Formula & Case & Functional & Remark & Reaction energy with the products still adsorbed, referenced to the separated reactants [eV] \\
\hline
OH-terminated amorphous HfO2 (6.7 OH nm⁻²) & reaction Ge2H6 → GeH2(GeH3)* + H*, 1.19 nm² cell & optB88-vdW//r²SCAN+rVV10 & not checked against measurements; one patch of a glass that a learned potential made; other bonds change too; the product is barely a minimum & 0.77 \\